Computed values

Pt2Al3 [P-3m1], free-standing 0.42 nm thick (01-12) film, 6 atomic layers, 300 K, current along [01-1-1] | RPBE on rescaled r²SCAN geometries (remark: not checked against measurements) | ballistic conductance per unit width at E − E$_{F}$ = -0.2 eV: 2.52 G₀/nm | ballistic conductance per unit width at E − E$_{F}$ = -0.1 eV: 2.71 G₀/nm | ballistic conductance per unit width at E − E$_{F}$ = +0.1 eV: 2.95 G₀/nm | ballistic conductance per unit width at E − E$_{F}$ = +0.2 eV: 2.60 G₀/nm